Task: estimate the TPSS result for AlBN2 in R3m (+2% equibiaxial strain in (0001)).
Answer: mean electron mass 0.41 electron masses